First-principles data

formula & space group & system & method & density of states within about 0.4 eV of the Fermi level [states/eV per atom] \\
\hline
NbSeTe & P1 & - & rev-vdW-DF2 & 0.601 \\
tetragonal MgTiRh₄Zn₂ & P4/mmm & ordered P4/mmm structure with 100% unlike-atom pairs & hybrid DFT (HSE06) & 0.293 \\